## a-InGaZnO₄ (low density, 5.24 g/cc), O atom (neighbours Ga at 1.79 Å (which has 4 O), Ga at 1.87 Å (5 O), Zn at 1.91 Å (4 O)), quenched, defect-free, sample ID 3
r2SCAN ΔSCF results
remark: not checked against measurements; a learned potential made the glass
core-electron binding energy shift ΔCEBE of O 1s from the O mean in the defect-free film: -0.25 eV

## bare W(110) surface, O atom (in OH; bonded to H, and to 2 W of the surface) of reacted MeSO3H (split into CH3O2S (on W) and OH (on W)), 0.88 nm⁻² coverage
PBEsol ΔSCF on r2SCAN+rVV10 geometries results
remark: not checked against measurements; other products may be lower
core-level O 1s binding-energy shift (relative to O bonded to H and S in gaseous MeSO3H, after adding the adsorbate-free surface's work function): -3.69 eV

## SiO₂(101) (α-cristobalite, single SiOH: 4.9 nm⁻²), O atom (in a molecule with no bond to the surface; bonded to C; accepting 2 H bonds from O) of intact adsorbed acetic acid, 0.61 nm⁻² coverage
r2SCAN ΔSCF on r2SCAN+rVV10 geometries results
remark: not checked against measurements
ΔEB(O 1s) relative to C-bonded O in AcOH gas: 0.11 eV
O 1s initial-state shift vs. C-bound O in AcOH(g): 1.11 eV
O 1s BE shift due to final-state effects, referenced to O bound to C in AcOH vapor: -1.00 eV

## beta-Si₃N₄ (No. 176), defect pair of a Si-on-N antisite defect and the O interstitial, charge -1, on the N site with 3 Si at 1.73 to 1.74 Å, atom: O with 2 Si at 1.64 to 1.81 Å, part of the defect
HSE06 ΔSCF on r2SCAN geometries results
remark: such values missed their lab check
O 1s binding energy minus that of oxygen substituting for nitrogen in charge state +1: -4.81 eV

## a-Al₂O₃ on a-InGaZnO₄, O atom (bonded to 2 Al at 1.76 to 1.84 Å and 1 Zn at 2.03 Å; 0.3 Å into the amorphous Al2O3 from the interface) in a stack
HSE06 ΔSCF results
remark: atoms' shifts narrowly missed their lab check; one small model of the interface; the band offset between the layers probably has the wrong sign
O 1s CLS vs. mean BE inside a-InGaZnO₄: 0.19 eV

## diamond-cubic Ge, defect pair of N at a substitutional site and the O interstitial, at the measured lattice, charge +1, atom: O with 2 Ge at 1.76 to 1.82 Å, part of the defect
r2SCAN ΔSCF results
remark: such values missed their lab check; one k-point can split like atoms by about 0.3 eV
ΔEB(O 1s) relative to O_i (q = 0): 0.47 eV
O 1s BE shift due to initial-state effects, relative to the O_i defect at q = 0: 0.49 eV
final-state relaxation contribution to the O 1s BE shift (reference: O interstitial at charge 0): -0.02 eV

## amorphous indium gallium zinc oxide with an atomic ratio of In:Ga:Zn = 10:1:1, O atom (neighbours In at 2.07 Å (which has 5 O), In at 2.15 Å (6 O), In at 2.19 Å (6 O)), quenched, defect-free, sample ID 2
r2SCAN ΔSCF results
remark: not checked against measurements; a learned potential made the glass
core-electron binding energy shift ΔCEBE of O 1s from the O mean in the defect-free film: -0.50 eV

## HfO₂/nitrided-SiO₂ gate stack on Si(001), O atom (bonded to 2 Si at 1.62 to 1.71 Å with an angle of 148°; 1.7 Å from the defect's centre; at the Si/SiO2 interface at the channel's lower face) at a Si dangling bond (backed by two Si and one O) (charge -1; at the Si/SiO2 interface at the channel's lower face) in a stack
HSE06 ΔSCF results
remark: atoms' shifts narrowly missed their lab check; one small model of the interface
O 1s BE shift vs. the mean BE inside defect-free a-SiO₂ on the channel's top surface: -2.00 eV

## nitrided SiO2 on Si(001), O atom (bonded to 2 Si at 1.62 to 1.63 Å with an angle of 129°; 3.4 Å from the defect's centre; 2.0 Å into the amorphous SiO2 from the interface) at a Si dangling bond (backed by three Si) with added F (charge 0; 0.6 Å into the Si from the interface) in a stack
PBEsol ΔSCF on HSE06 geometries results
remark: atoms' shifts narrowly missed their lab check; one small model of the interface
ΔBE(O 1s) vs. the interior mean of defect-free amorphous SiO₂: -0.27 eV
initial-state contribution to the O 1s core-level shift relative to the mean line position inside defect-free amorphous SiO₂: -0.04 eV
O 1s final-state shift, referenced to the mean peak position in the interior of the pristine amorphous SiO₂: -0.23 eV

## amorphous indium gallium zinc oxide with an atomic ratio of In:Ga:Zn = 1:4:1, O atom (neighbours Ga at 1.86 Å (which has 5 O), Ga at 1.93 Å (4 O), Ga at 1.99 Å (4 O), Zn at 2.38 Å (5 O); 2.2 Å from the defect) at an O vacancy holding one H (charge +1; as H on metal; the missing O was bonded to 3 Ga; nearest metals Ga at 1.8 Å, Ga at 2.0 Å, Ga at 2.2 Å, Ga at 3.1 Å and Zn at 3.1 Å)
LAK ΔSCF on r2SCAN geometries results
remark: not checked against measurements; a learned potential made the glass; without the cell's charged background, about 0.2 eV higher per unit of positive charge
core-electron binding energy shift ΔCEBE of O 1s from the O mean in the defect-free film: 1.00 eV

## a-HfO₂ on a-Al₂O₃, O atom (bonded to 1 H at 1.00 Å and 3 Hf at 2.14 to 2.34 Å; bonded to the added H; 4.2 Å into the amorphous HfO2 from the interface) at interstitial H (charge +1; 4.7 Å into the amorphous HfO2 from the interface) in a stack
PBEsol ΔSCF on HSE06 geometries results
remark: atoms' shifts narrowly missed their lab check; one small model of the interface
O 1s chemical shift relative to the same atom in the absence of the defect: 1.73 eV
O 1s ΔBE, initial-state part (with defect minus without, same atom): 1.21 eV
O 1s ΔBE, final-state part (with defect minus without, same atom): 0.52 eV

## beta-Ga2O3 (C2/m), C on O's site, charge -2, on the O site with 4 Ga at 1.87 to 2.07 Å, atom: O with 4 Ga at 1.81 to 2.32 Å, 2.8 Å from the defect
HSE06 ΔSCF on r2SCAN geometries results
remark: such values missed their lab check
O 1s XPS chemical shift vs. the equivalent site in the defect-free crystal: -1.47 eV
O 1s core-level shift with respect to the site-averaged pristine bulk value: -1.37 eV

## amorphous indium gallium zinc oxide with an atomic ratio of In:Ga:Zn = 1:3:6, O atom (of a hydroxyl; neighbours Ga at 1.89 Å (which has 4 O), Zn at 2.06 Å (4 O); H at 0.965 Å; 0.97 Å from the defect) at interstitial H (charge +1; as a hydroxyl; nearest metals Ga at 2.4 Å, Zn at 2.6 Å, Zn at 2.7 Å, Zn at 2.8 Å and Ga at 3.2 Å)
r2SCAN ΔSCF results
remark: a learned potential made the glass; without the cell's charged background, about 0.2 eV higher per unit of positive charge
core-electron binding energy shift ΔCEBE of O 1s from the O mean in the defect-free film: 1.80 eV

## amorphous indium gallium zinc oxide with an atomic ratio of In:Ga:Zn = 1:1:2, O atom (neighbours Zn at 1.92 Å (which has 4 O), In at 2.13 Å (5 O), Ga at 2.16 Å (4 O), In at 2.21 Å (6 O); 2.45 Å from the defect) at an O vacancy (charge 0; the missing O was bonded to 2 Ga and 1 Zn; nearest metals Ga at 1.6 Å, Ga at 1.6 Å, Zn at 2.4 Å, Zn at 3.2 Å and Zn at 3.6 Å)
r2SCAN ΔSCF results
remark: not checked against measurements; a learned potential made the glass
core-electron binding energy shift ΔCEBE of O 1s from the O mean in the defect-free film: 0.25 eV

## amorphous Al₂O₃ with 7.2 OH groups/nm², O atom (in a molecule with no bond to the surface; bonded to H and O; accepting an H bond from O, donating an H bond to O; one of 2 alike) of intact adsorbed H2O2, 0.90 nm⁻² coverage
HSE06 ΔSCF on r2SCAN+rVV10 geometries results
remark: not checked against measurements; one small patch, and a learned potential made the glass; the surface is metastable, as it has a lower form; less sure, as electrons probably drifted into a level that the hole pulls down
shift in oxygen 1s binding energy from that of oxygen bonded to hydrogen and oxygen in H₂O₂ vapor: -2.24 eV

## a-HfO₂ on a-InGa₃Zn₂O₈, O atom (bonded to 1 Ga at 1.89 Å, 1 Zn at 1.99 Å and 1 Hf at 2.10 Å; 0.7 Å into the amorphous InGa3Zn2O8 from the interface) in a stack
HSE06 ΔSCF results
remark: atoms' shifts narrowly missed their lab check; one small model of the interface
O 1s CLS vs. mean BE inside a-InGa₃Zn₂O₈: -0.52 eV

## Mo(110)/amorphous Al₂O₃/Mo(110) with an excess of 6.2 O atoms nm⁻², O atom (bonded to 1 Nb at 2.04 Å and 3 Mo at 2.09 to 2.16 Å; bonded to the added Nb; 1.3 Å outside the electrode's outer plane) at Nb on Al's site (2.1 Å into the amorphous Al2O3 from the electrode's outer plane) in a stack
PBEsol ΔSCF on r2SCAN geometries results
remark: atoms' shifts narrowly missed their lab check; one small model of the interface; the stack has a lower, rebuilt form; the shift's zero is unsure by a few tenths of an eV
O 1s binding energy minus its average over sites 3 to 5.5 Å from the metal in amorphous Al₂O₃ without the defect: -0.64 eV
initial-state contribution to the O 1s core-level shift relative to the average line 3 to 5.5 Å from the metal in defect-free amorphous Al₂O₃: 1.23 eV
O 1s ΔBE, final-state part (ref. mean line 3–5.5 Å from the metal in defect-free a-Al₂O₃): -1.87 eV

## Al2O3 on In-terminated InP(001), O atom (bonded to 3 Al at 1.76 to 1.93 Å; 5.7 Å into the amorphous Al2O3 from the interface) in a stack
r2SCAN ΔSCF on HSE06 geometries results
remark: atoms' shifts narrowly missed their lab check; one small model of the interface
O 1s CLS vs. mean BE inside a-Al₂O₃: -0.59 eV

## bare Ru(0001), O atom (in C8H10O2Ru; bonded to C, and to Ru of the surface; one of 2 alike) of the adsorbed product of the step Ru(dmbd)(CO)3 → Ru(dmbd)(CO)2* + CO* (dmbd = 2,3-dimethylbutadiene), coverage 0.99 per nm²
RPBE ΔSCF on r2SCAN+rVV10 geometries results
remark: not checked against measurements; the product may have lower forms
ΔBE(O 1s) vs. O bonded to C in Ru(dmbd)(CO)₃(g) (adsorbate-free surface work function added): -3.41 eV

## amorphous indium gallium zinc oxide with an atomic ratio of In:Ga:Zn = 3:1:1, O atom (neighbours In at 2.10 Å (which has 5 O), In at 2.16 Å (4 O), In at 2.26 Å (6 O), In at 2.45 Å (6 O); 2.27 Å from the defect) at an O vacancy (charge +2; the missing O was bonded to 3 In; nearest metals In at 2.1 Å, In at 2.2 Å, In at 2.3 Å, In at 3.2 Å and In at 3.3 Å)
HSE06 ΔSCF on r2SCAN geometries results
remark: not checked against measurements; a learned potential made the glass; without the cell's charged background, about 0.2 eV higher per unit of positive charge
core-electron binding energy shift ΔCEBE of O 1s from the O mean in the defect-free film: 0.27 eV

## monoclinic HfO2(010) between TiN(001) electrodes with 7.5 more O per nm², O atom (bonded to 2 Ti at 1.87 to 1.98 Å and 1 Hf at 2.03 Å; 1.6 Å into the monoclinic HfO2(010) from the electrode's outer plane) in a stack
PBEsol ΔSCF on r2SCAN geometries results
remark: atoms' shifts narrowly missed their lab check; one small model of the interface; the shift's zero is unsure by a few tenths of an eV
O 1s BE shift (reference: mean peak position in monoclinic HfO₂(010), 3–5.5 Å from the metal): -0.75 eV
O 1s ΔBE (initial-state part, ref. mean BE in m-HfO₂(010) at 3–5.5 Å from the metal): -0.08 eV
O 1s core-level shift (CLS), final-state part only, relative to the mean BE 3–5.5 Å from the metal in the monoclinic HfO₂(010) layer: -0.67 eV

## 4H-SiC (No. 186), defect pair of a substitutional O impurity at the C site and a substitutional O impurity at the C site, 4H polytype, charge 0, on the C site with 4 Si at 1.88 to 1.90 Å, atom: O with 3 Si at 1.78 to 1.88 Å, part of the defect
HSE06 ΔSCF on r2SCAN geometries results
remark: such values missed their lab check
O 1s binding energy minus that of oxygen substituting for carbon in charge state +2: -1.28 eV

## wurtzite ZnO (P63mc), Ag on Zn's site next to a vacancy of O, charge +1, atom: O with 3 Zn at 1.93 to 1.94 Å and 1 Ag at 2.28 Å, 2.3 Å from the defect
PBEsol ΔSCF on r2SCAN geometries results
remark: such values missed their lab check
change in oxygen 1s binding energy from its perfect-crystal value: -0.23 eV

## amorphous indium gallium zinc oxide with an atomic ratio of In:Ga:Zn = 2:1:2, O atom (neighbours Zn at 1.95 Å (which has 4 O), In at 2.09 Å (6 O), In at 2.16 Å (6 O), In at 2.26 Å (6 O)), quenched, defect-free, sample ID 2
HSE06 ΔSCF on r2SCAN geometries results
remark: not checked against measurements; a learned potential made the glass
core-electron binding energy shift ΔCEBE of O 1s from the O mean in the defect-free film: -0.05 eV

## a-Al₂O₃ on a-InGaZn₄O₇, O atom (bonded to 1 H at 0.96 Å, 1 Al at 1.90 Å and 1 In at 2.26 Å; bonded to the added H; 1.2 Å into the amorphous Al2O3 from the interface) at an O vacancy with added 2 H (charge +2; 0.1 Å into the amorphous Al2O3 from the interface) in a stack
PBEsol ΔSCF on HSE06 geometries results
remark: atoms' shifts narrowly missed their lab check; one small model of the interface; includes a wider rearrangement of the stack; atoms move off their sites; includes this model's interface dipole
ΔBE(O 1s) vs. the interior mean of defect-free amorphous InGaZn₄O₇: 1.82 eV
initial-state contribution to the O 1s core-level shift relative to the mean line position inside defect-free amorphous InGaZn₄O₇: 0.66 eV
O 1s final-state shift, referenced to the mean peak position in the interior of the pristine amorphous InGaZn₄O₇: 1.16 eV

## amorphous In-Ga-Zn oxide (In:Ga:Zn = 2:1:1), O atom (of a hydroxyl; neighbours Zn at 2.10 Å (which has 4 O), In at 2.21 Å (5 O), In at 2.28 Å (5 O); H at 1.007 Å; 1.01 Å from the defect) at interstitial H (charge +1; as a hydroxyl; nearest metals Ga at 2.5 Å, Zn at 2.6 Å, In at 2.7 Å, Zn at 2.8 Å and In at 3.0 Å)
LAK ΔSCF on r2SCAN geometries results
remark: a learned potential made the glass; includes a lasting rearrangement of the glass; without the cell's charged background, about 0.2 eV higher per unit of positive charge
core-electron binding energy shift ΔCEBE of O 1s from the O mean in the defect-free film: 1.24 eV

## monoclinic HfO2 (P21/c), interstitial F next to interstitial H, charge 0, atom: O with 1 H at 0.97 Å, 3 Hf at 2.19 to 2.35 Å, 1 F at 2.24 Å and 2 O at 2.50 to 2.68 Å, 1.0 Å from the defect
PBEsol ΔSCF on r2SCAN geometries results
remark: such values missed their lab check
O 1s XPS chemical shift vs. the equivalent site in the defect-free crystal: 1.76 eV
O 1s core-level shift with respect to the site-averaged pristine bulk value: 1.52 eV

## amorphous indium gallium zinc oxide with an atomic ratio of In:Ga:Zn = 3:1:2, O atom (neighbours Ga at 1.91 Å (which has 4 O), In at 2.14 Å (5 O), In at 2.14 Å (5 O); 2.58 Å from the defect) at an O vacancy (charge +2; the missing O was bonded to 3 In; nearest metals In at 2.1 Å, In at 2.2 Å, In at 2.6 Å, In at 2.7 Å and Zn at 3.6 Å)
HSE06 ΔSCF on r2SCAN geometries results
remark: not checked against measurements; a learned potential made the glass; without the cell's charged background, about 0.2 eV higher per unit of positive charge
core-electron binding energy shift ΔCEBE of O 1s from the O mean in the defect-free film: 0.74 eV

## bare Mo(110) surface, O atom (bonded to N, and to Mo of the surface) of intact adsorbed N2O, 0.89 nm⁻² coverage
PBEsol ΔSCF on r2SCAN+rVV10 geometries results
remark: not checked against measurements; at best metastable, as a reacted form is lower
O 1s core-level shift (CLS) from O bound to N in gas-phase N₂O after conversion to the vacuum scale by adding the adsorbate-free surface's work function: -6.20 eV

## bare, unpassivated NiSi(010) (space group No. 62, Pnma setting, b shortest), O atom (bonded to C, and to Si of the surface) of intact adsorbed COS, 0.89 nm⁻² coverage
PBEsol ΔSCF on r2SCAN+rVV10 geometries results
remark: not checked against measurements; the thin slab distorts; the surface is metastable, as it has a lower form
O 1s core-level shift (CLS) from O bound to C in gas-phase COS after conversion to the vacuum scale by adding the adsorbate-free surface's work function: -3.78 eV

## amorphous In-Ga-Zn oxide (In:Ga:Zn = 2:3:1), O atom (neighbours Ga at 1.83 Å (which has 4 O), Zn at 1.93 Å (4 O), Zn at 2.02 Å (4 O), Zn at 2.19 Å (5 O)), defect-free, quenched sample 2
HSE06 ΔSCF on r2SCAN geometries results
remark: not checked against measurements; a learned potential made the glass
core-electron binding energy shift ΔCEBE of O 1s from the O mean in the defect-free film: 0.65 eV

## SiO₂ layer on the 4H-SiC(112̄0) surface, O atom (bonded to 2 Si at 1.62 to 1.63 Å with an angle of 139°; 3.2 Å from the defect's centre; 3.5 Å into the amorphous SiO2 from the interface) at interstitial C (charge -1; spin moment 1 μB; 4.5 Å into the amorphous SiO2 from the interface) in a stack
PBEsol ΔSCF on HSE06 geometries results
remark: atoms' shifts narrowly missed their lab check; one small model of the interface; the mean of any spin-split line
O 1s chemical shift relative to the same atom in the absence of the defect: -0.31 eV